compound	space group	system	theory	remark	result
zinc blende GaN	-	+1.2% (110) biaxial strain	Tersoff (force field)	-	energy relative to the unstrained cell 3.914 meV/atom; mean in-plane stress, positive in tension 4.544 GPa
MgIn2GeO6	P-6m2	at 8 GPa	LDA	-	calculated band gap 0.29 eV
hexagonal ordered W₀.₅Mo₀.₅S₂	P-6m2, no. 187	at 0.5 gigapascals	LDA	-	lowest optical phonon at the zone centre (negative if imaginary) 34.52 cm⁻¹
tetragonal Al₂NiRu	P4mm, no. 99	[001] axis strained uniaxially by +0.5%	RPBE	-	density of states within about 0.4 eV of the Fermi level 0.478 states/eV per atom; energy relative to the unstrained cell 0.270 meV/atom; uniaxial stress, positive in tension 1.145 GPa
orthorhombic GeSiTaZr	Pmmm, no. 47	at 4 gigapascals	PBE	-	density of states within about 0.2 eV of the Fermi level 0.460 states/eV per atom
orthorhombic N₂TaV	Pmm2, no. 25	-	SCAN	-	volume 9.7 Å³ per atom
GeCr2SiSe6	R3	-	rVV10	-	hole mass (harmonic mean over directions) 2.151 m_e; shear modulus (Hill average) 19.80 GPa; Young's modulus (Hill average) 50.57 GPa; elastic constant C11 117.3 GPa; elastic constant C12 30.79 GPa; elastic constant C13 15.66 GPa
orthorhombic Ba₂O₆ScTa	Pmm2, no. 25	-	PBEsol	doubtful	hole mass (harmonic mean over directions) 1.672 m_e